WC predicts that majindeite (Mg2Mo3O8) (remark: doubtful: the average over energy may be far from the value at the Fermi level itself, and can even change the other way) has a density of states within about 0.4 eV of the Fermi level of 0.073 states/eV per atom.

PBEsol gives hexagonal ordered Al0.75In0.25N (P63mc) an energy of mixing from AlN and InN in the P63mc structure of 33.82 meV/atom.

PBEsol gives a trigonal Hf2ZrCN2(10-10) slab (P-3m1) (thickness t = 8.4 Å) a work function of 3.47 eV.

PBEsol+D3(BJ) gives tetragonal ordered In0.5Ga0.5N (P-4m2) a volume of 13.3 Å³/atom.

LDA predicts that Li5TlIn (R3m) has a density of states within about 0.2 eV of the Fermi level of 0.328 states/eV per atom.

PBE predicts that Ge2SiN4 (Pm) has a lattice constant a of 7.963 Å, a lattice constant b of 3.050 Å, a lattice constant c of 7.973 Å and a β of the conventional cell of 119.8 °.

PBE predicts that Bi substituting for Ti (site 2 of 2) in SrPbTi2O6 (P4mm) (12.5% Bi) has a lattice constant a of 3.891 Å, a lattice constant c of 9.195 Å, a mean distance from the doped site to its 5 nearest neighbours of 2.175 Å and a change in volume per atom of 10.25 %.

r2SCAN+rVV10 gives a 2D slab of rhombohedral GeBi2Te4 (R-3m) (1L nanosheet) an electron effective mass of 0.11 m_e.